DFT (r2SCAN) gives TiV2N (P4/nmm) a density ρ of 5.75 g/cm3, a ΔE vs. competing phases of 4 meV/atom and a N(E_F) of 0.62 per eV per atom.
r2SCAN+U gives Ni2O8Te3 (C2/c, No. 15) a density ρ of 5.64 g/cm3 and a ΔE vs. competing phases of -19 meV/atom.
r2SCAN+U predicts that ClGdMoO4 (C2/m, No. 12) has a density ρ of 4.70 g/cm3 and a ΔE vs. competing phases of -27 meV/atom.
r2SCAN+rVV10 gives Ti2TaCo (Fm-3m) a density ρ of 9.24 g/cm3, a ΔE vs. competing phases of 268 meV/atom, a crystal binding energy relative to isolated atoms of 5.73 eV atom⁻¹ and a N(E_F) of 1.09 per eV per atom.